Pb2OS (P-4m2) / LDA / lowest optical phonon at the zone centre (negative if imaginary): -124.1 cm⁻¹
chalcopyrite cadmium germanium arsenide, under biaxial strain of +1.5% in the (001) plane, other dimensions fixed / MACE-MPA-0 (machine-learned potential) / lowest optical phonon at the zone centre (negative if imaginary): 41.75 cm⁻¹